First-principles data

Compound; Case; Functional; Remark; Result
amorphous SiO2 with 4.1×10¹⁴ OH/cm²; "reaction O-H* + RuO4 → O-RuO3(OH)* at a full inhibitor layer of butylphosphonic acid (bound by BuPO3H2 + OH* → PC4H10O3* + H2O; 3.4 per nm²), less one molecule per cell,, 1.45 nm² surface unit cell, gas-phase pressure of 10 Pa"; transition-state theory on optB88-vdW//r2SCAN+rVV10; "not checked against measurements; an unconfirmed saddle; one patch of a glass that a learned potential made; the slab has a lower form; with estimated vibrations"; log10(k/s⁻¹) from the adsorbed state at 250 °C -1.1
amorphous indium zinc oxide with an atomic In:Zn ratio of 5:1; "O atom (bonded to 3 In and 1 Zn; 2.95 Å from the defect) at an O vacancy holding two H (charge +2; as one H on metal and a hydroxyl; the missing O was bonded to 3 In; nearest metals In at 2.1 Å, In at 2.1 Å, In at 2.3 Å, In at 3.4 Å and In at 3.6 Å)"; r2SCAN meta-GGA; "such values missed their lab check; a learned potential made the glass; includes a lasting rearrangement of the glass"; "¹⁷O C_Q -3.01 MHz; EFG tensor asymmetry 0.68"
elemental silicon-I; substitutional nickel atom, electrically neutral; r2SCAN + T-matrix; "not checked against measurements; the change in the bonds probably reaches beyond the atoms calculated; rough, as its electronic state depends on the k-points; rough, as an atom is too loosely held to be harmonic"; resonance frequency for phonon scattering 1.2 THz
untwisted (0°) bilayer of HfSe2 atop GaSe with the bottom-to-top stacking sequence AbbA CaB; site order bottom to top, uppercase = anion, coherently strained layers; HSE06-D3(BJ) on r2SCAN+rVV10 geometries; "not checked against measurements; sensitive to the layer spacing, which this method didn't relax"; interlayer sliding energy relative to the AbbA BcA registry 16.67 meV per unit cell
tellurium-I; substitutional carbon atom; DD-RSH-CAM; "a further charge may be stable; this method missed its lab check"; most positive thermodynamically stable charge state 0.00 e
gaseous C8H18Ge2 (SMILES [CH3][Ge]([CH3])([CH3])[C]#[C][Ge]([CH3])([CH3])[CH3]); from the crystal with space group P21/c, 2 formula units per primitive cell, hypothetical packing copied from the Si analogue; rev-vdW-DF2; -; "permanent dipole moment 0.00 D; average length of the Ge–C bonds 1.948 Å"
dissociation of adsorbed CN into C* and N* on W(110); -; optB88-vdW//rev-vdW-DF2; the same calculation in rev-vdW-DF2 missed its lab check; activation energy (E_a) relative to the adsorbed reactant state 1.48 eV
hydrogenated amorphous SiCN with 39 atomic percent hydrogen (simulated as Si36N22C28H54); reaction Si-H + H2S → Si-SH + H2 of one molecule with one Si-H bond, for cleavage of one typical Si–H bond of length 1.5 Å, Si center bound to 1 H, 1 N and 2 C, departing H bound to 1 Si; PBE0-D3(BJ) on r2SCAN+rVV10 geometries; the glass is a bond-switching model; "calculated electronic gap of the cell at k = 0 before the gas molecule enters 5.49 eV; calculated Γ-point band gap of the supercell in the pre-reaction complex 5.61 eV; calculated transition-state band gap at Γ 4.87 eV; calculated zone-centre energy gap of the cell at the product geometry 5.54 eV"